DFT results

r2SCAN+rVV10//rev-vdW-DF2 predicts that the reaction cyclo[C(CH2CH3)CH2CH2CHCH]* → EtCpH* + H* on Al-terminated NiAl(100) (EtCpH: 1-ethylcyclopentadiene) (remark: the same calculation in rev-vdW-DF2 missed its lab check; the barrier may be too low, as DFT didn't follow the whole path) has an Ea from the adsorbed reactant of 0.93 eV.
rev-vdW-DF2 gives the decomposition of adsorbed Ir(acac)3 to adsorbed Ir(acac)2 and adsorbed acetylacetonate on the iridium (211) surface precovered with 2.2 boron atoms per square nanometer (1.82 nm² cell, acac: acetylacetonate) (remark: this method missed its lab check on clean surfaces' barriers; DFT didn't follow the whole path) an Ea from the adsorbed reactant of 0.67 eV and a transition-state energy relative to the gas-phase reactant of -2.32 eV.
r2SCAN+rVV10//rev-vdW-DF2 predicts that hydrogen loss from adsorbed CH₃CH₂OH (CH₃CH₂OH* → CH₃CHOH* + H*) on the Rh(111) slab carrying 1.9 preadsorbed C5H4Me groups per nm² (simulation cell of 1.57 nm² in the surface plane) (remark: the same calculation in rev-vdW-DF2 missed its lab check on clean surfaces' barriers; the slab's lower magnetic state isn't used) has an Ea from the adsorbed reactant of 0.68 eV and an Ea of the reverse step, with the products adsorbed apart as the reference of 0.87 eV.
rev-vdW-DF2 gives the reaction Al(CH3)* → Al* + CH3* on Al-terminated γ-TiAl(110) precovered with 11.0 C per nm² (1.37 nm² cell) (remark: this method missed its lab check on clean surfaces' barriers; the surface itself rearranges; the layer rearranges into a lower form than its reference; the layer has a lower arrangement that the search missed; the saddle has no imaginary mode on a rigid slab; counts from the reactant's rearranged layer; may include a further rebuilding of the surface) an Ea from the adsorbed reactant of 1.09 eV.
r2SCAN+rVV10//rev-vdW-DF2 predicts that scission of surface-bound HCOOH into surface-bound HCO and OH on Ru(101̄5) predosed with O to 8.9 atoms/nm² (simulation cell of 1.35 nm² in the surface plane) (remark: the same calculation in rev-vdW-DF2 missed its lab check on clean surfaces' barriers; the barrier may be too high, as the path starts above the reactants' lowest state; the layer rearranges into a higher form than its reference, and a lower one may exist; the search may have missed a lower arrangement of the layer) has an Ea from the adsorbed reactant of 1.33 eV and an ETS(covered) − ETS(clean), both relative to the gas phase of 1.26 eV.
optB88-vdW//rev-vdW-DF2 predicts that AlCl₄* → AlCl₃* + Cl* on Al/Cu-terminated η2-CuAl(001) (axes b < c < a) (remark: the same calculation in rev-vdW-DF2 missed its lab check) has an Ea from the adsorbed reactant of 0.03 eV.
optB88-vdW//rev-vdW-DF2 gives the reaction Ru(C6H6)(chd)* → Ru(C6H6)* + chd* on Al-terminated RuAl(100) precovered with 6.2 CH3 per nm² (1.61 nm² cell, chd: 1,3-cyclohexadiene) (remark: the same calculation in rev-vdW-DF2 missed its lab check on clean surfaces' barriers; the path may rise further; only an estimate, as no saddle converged; further bonds break past the saddle) an Ea from the adsorbed reactant of 4.57 eV and a transition-state energy relative to the gas-phase reactant of 3.58 eV.
RPBE//rev-vdW-DF2 gives the reaction Ni(dmap)2* → Ni(CH3N(CH3)CH2C(CH3)O)(dmap)* + H* on Ni/Si-terminated NiSi(111) precovered with 1.3 dmap per nm² (1.54 nm² cell, dmap: 1-dimethylamino-2-propoxide) (remark: the barrier may be far too high, as the path may not begin at the reactant's lowest pose) an Ea from the adsorbed reactant of 2.16 eV and a transition-state energy relative to the gas-phase reactant of -0.01 eV.
r2SCAN+rVV10//rev-vdW-DF2 gives the reaction Al(CH3)2(Cp)* → Al(CH3)2* + (Cp)* on Al-terminated θ-CuAl2(001) (remark: the same calculation in rev-vdW-DF2 missed its lab check; an adsorbate's ring lies on the surface, and has nearly left its metal; DFT didn't follow the whole path) an Ea from the adsorbed reactant of 0.27 eV.
optB88-vdW//rev-vdW-DF2 gives the reaction Hf(NH3)Cp2* → HfCp2* + NH3* on Hf/N-terminated HfN(100) (remark: the same calculation in rev-vdW-DF2 missed its lab check; the saddle has no imaginary mode on a rigid slab) an Ea from the adsorbed reactant of 0.24 eV.
r2SCAN+rVV10//rev-vdW-DF2 gives the reaction TiCpCl3* → TiCpCl2* + Cl* on Si-terminated C54-TiSi2(111) precovered with 3.7 N(CH3)2 per nm² (simulation cell of 1.36 nm² in the surface plane) (remark: the same calculation in rev-vdW-DF2 missed its lab check on clean surfaces' barriers; the layer rearranges into a higher form than its reference, and a lower one may exist) an Ea from the adsorbed reactant of 1.18 eV and a transition-state energy relative to the gas-phase reactant of 0.48 eV.
optB88-vdW//rev-vdW-DF2 gives CN(a) → C(a) + N(a) over the Co/Si-terminated CoSi₂(110) facet (remark: the same calculation in rev-vdW-DF2 missed its lab check) an Ea from the adsorbed reactant of 1.26 eV.